r2SCAN run on TiRuRhIr (Pmmm) finished: elastic constant (C44) = 199 GPa, elastic constant (C55) = 196 GPa, elastic constant (C66) = 187 GPa
r2SCAN run on palladium diarsenide (Pnnm) finished: states at the Fermi level = 0.26 per eV per atom
HSE06 run on ordered YCuSn₀.₅Ge₀.₅ (P3m1) finished: calculated band gap with spin-orbit coupling = 0.00 eV
r²SCAN+rVV10 run on NaCd₂GaTe₄ (I4̄2m) finished: volume = 34.1 Å³ per atom
r2SCAN run on ScFe₄Sn (F4̄3m) finished: site moments (Sc) = -0.48 μB, site moments (Fe) = 2.78 μB, site moments (Sn) = -0.03 μB
r²SCAN+rVV10 shifted to the HSE06 gap run on LaAuSe₂ (Pbcm) finished: refractive index at 589 nm (along a) = 3.43, refractive index at 589 nm (along b) = 3.68, refractive index at 589 nm (along c) = 3.98
r²SCAN+rVV10 run on Cs2Mg(SCN)4·2H2O (C2/c) finished: bulk modulus = 20 GPa
r²SCAN+rVV10 run on Ba₃PdAs₄ (Immm) finished: resistivity times mean free path along worst axis = 395 ×10⁻¹⁶ Ω m²
r²SCAN shifted to the HSE06 gap run on LiBe₂AlSe₄ (I4̄2m) finished: refractive index at 589 nm (across c) = 2.37, refractive index at 589 nm (along c) = 2.39
r2SCAN run on Y₂Ag₃ (I4/mmm) finished: interband ε2 (0.5 eV) = 62, interband ε2 (0.75 eV) = 38, interband ε2 (1 eV) = 13, interband ε2 (1.25 eV) = 14, interband ε2 (1.5 eV) = 17, interband ε2 (2 eV) = 12
r²SCAN+rVV10 run on BaHf₄S₈ (R3̄m) finished: interband ε2 (0.5 eV) = 4.5, interband ε2 (0.75 eV) = 0.91, interband ε2 (1 eV) = 0.29, interband ε2 (1.25 eV) = 0.08, interband ε2 (1.5 eV) = 0.03, interband ε2 (2 eV) = 0.06
r2SCAN run on Ta₃Au (P4/mmm) finished: permittivity at 633 nm (ε1) = -5.7, permittivity at 633 nm (ε2) = 19
r2SCAN run on LaMgAgGa (F4̄3m) finished: wavelength (dip in reflectance) = 460 nm, reflectance (dip in reflectance) = 54 %
r²SCAN shifted to the HSE06 gap run on RbH3Te (Pnnm) finished: refractive index at 589 nm (along a) = 2.77, refractive index at 589 nm (along b) = 1.95, refractive index at 589 nm (along c) = 1.90
r2SCAN run on ScRuPtAl (Pmmm) finished: wavelength (dip in reflectance) = 420 nm, reflectance (dip in reflectance) = 41 %
r2SCAN run on Sc₄CoAu₃ (P4/mmm) finished: interband ε2 (3 eV) = 8.8, interband ε2 (5 eV) = 7.1